DFT results

- reaction BOBr(g) + e⁻ → BO⁻(g) + Br(g): r2SCAN-D4//ωB97X-D3(BJ) (remark: not checked against measurements) thermodynamic threshold (T = 0 K) 2.03 eV
- an isolated pair of neutral He and Zr atoms, lowest electronic state found, spin-unrestricted: scalar-relativistic r2SCAN N↑ − N↓ at 0.07 Å separation 6, N↑ − N↓ at 0.1 Å separation 6, N↑ − N↓ at 0.125 Å separation 4, N↑ − N↓ at 0.15 Å separation 4, N↑ − N↓ at 0.2 Å separation 6, N↑ − N↓ at 0.25 Å separation 6
- CH3COOH on the clean Ru(0001) surface, molecularly adsorbed at 0.99 per nm²: rev-vdW-DF2 shortest bond from adsorbate O to surface Ru 2.15 Å
- InGaZnO4 (P2/m), Al on Ga's site next to a vacancy of Zn, Ga and Zn ordered in rows, charge -2, atom: O with 1 Al at 1.76 Å, 1 Ga at 1.83 Å and 1 Zn at 2.14 Å, 1.8 Å from the defect: HSE06 ΔSCF on r2SCAN geometries (remark: such values missed their lab check) ΔE_B(O 1s) relative to the same site in the perfect lattice -1.53 eV, O 1s core-level binding energy shift relative to the average over O sites in the perfect crystal -1.26 eV
- perovskite SrTiO3, (111) film clamped to the lattice of SrMoO3, space group Cc, pseudocubic axes a ≤ b ≤ c, single domain at 0 K and fixed strain: DFT (PBEsol) (remark: the same calculation in r2SCAN+rVV10 missed its lab check; functionals give different space groups; seems to include a switch that may be irreversible; the cell is polar, so this may be a frozen ferroelectric's response; omits the quantum motion that keeps real SrTiO3 non-polar) large-signal ε_r (E ⊥ film plane, ±1 MV/cm) 389, field-induced polarization perpendicular to the film at 1 MV/cm, for the stiffer field polarity 27.23 μC/cm², out-of-plane energy storage density at 1 MV/cm (stiffer polarity) 8.77 J/cm³
- Co at the Σ3 (111)[1-10] symmetric tilt grain boundary in bcc W, interstitial, 1.44 solute atoms per nm²: r2SCAN + Landauer transport (remark: this method missed its lab check on pure metals' clean boundaries; may not be converged) ΔRA relative to the clean boundary -0.28 fΩ m², ASR (area-specific resistance) 1.19 fΩ m², R̄ 50.2 %, area-normalized Landauer conductance 0.4207 ×10¹⁵ S/m²
- clean Si₀.₅Ge₀.₅(001)-(2×1) strained to Si (−2.0%), reaction AsH3(g) → AsH2* + H* (dissociative adsorption; AsH2 goes to the Ge atom and H to the Si atom) at the two atoms of one dimer (bare Si and bare Ge), 2.36 nm² slab cell: transition-state theory on r2SCAN+rVV10 (remark: this method missed its lab check on barriers; a higher saddle may lie on the way; one random arrangement of the alloy; the adsorbed state is at another site) lg(k/s⁻¹), adsorbed state → TS, at 400 °C 4.9, lg(k/s⁻¹), adsorbed state → TS, at 600 °C 6.8, lg(k/s⁻¹), adsorbed state → TS, at 800 °C 8.0, lg(k/s⁻¹), adsorbed state → TS, at 1000 °C 8.9
- reaction MoOCl4(g) + 5/3 Si3H8(g) → MoSi2(s) + 2 SiCl2(g) + SiO(g) + 20/3 H2(g): r2SCAN+rVV10//rev-vdW-DF2 (remark: this method missed its lab check, putting depositions too far uphill) electronic energy of reaction 0.46 eV, Gibbs free energy change at 200 °C for gaseous reactants and products each at 1 bar -3.76 eV, Gibbs free energy change at 300 °C for gaseous reactants and products each at 1 bar -4.55 eV, Gibbs free energy change at 400 °C for gaseous reactants and products each at 1 bar -5.35 eV
- gas-phase dissociation As(tBu) → As + tBu: B2GP-PLYP-D3(BJ)//ωB97X-D3(BJ) (remark: not checked against measurements) dissociation energy at 0 K 2.05 eV
- bare α-Al2O3(0001), surface Al atom (bonded to H and 3 O; 0.6 Å above the adsorbate-free surface's top heavy atom) beside reacted SiH3(NEt2) (split into C4H12NSi (on Al and O) and H (on Al)), coverage 0.73 per nm²: r2SCAN ΔSCF on r2SCAN+rVV10 geometries (remark: its lab check passed, but had no case like this; other products may be lower) Al 2p3/2 CLS relative to the substrate component -0.52 eV, Al 2p3/2 core-level shift excluding final-state screening, relative to the same line of the substrate -0.79 eV, screening component of the substrate-referenced aluminum 2p3/2 binding-energy shift 0.27 eV
- reaction Ir(MeCp)(chd)(g) + 24 H2O(g) → Ir(s) + 12 CO2(g) + 63/2 H2(g), chd: 1,3-cyclohexadiene: CCSD(T) with measured sublimation enthalpies enthalpy of reaction at 298 K 9.85 eV
- TiNiSi-type YPdAl, r2SCAN-relaxed structure, b < a < c: r2SCAN meta-GGA v_F (Fermi-surface average) 4.89 ×10⁵ m/s